First-principles data

an individual Mn atom on an uncovered TiC(100) substrate was studied in r2SCAN+rVV10 (remark: functionals disagree on its spin), where its nearest C neighbor distance in the transition-state geometry of the most favorable hop equals 2.19 Å, its Δz from the clean surface's topmost atom, at the saddle point of the hop with the lowest activation energy equals 1.92 Å, its Bader charge at the transition state of the lowest-barrier hop equals 0.61 e and its absolute Hirshfeld spin moment of the adatom at the saddle point of the easiest hop equals 4.98 μB.

Within r2SCAN+rVV10, a single Ti adatom on graphene under 1.5% of biaxial tension is found to have a closest C separation at the energetically most favourable adsorption site of 2.35 Å, a z_ad − z_top(clean) at the lowest-energy site of 1.83 Å, a Bader charge at the most stable site of 0.91 e and an absolute Hirshfeld spin moment of the adatom at its most stable site of 2.53 μB.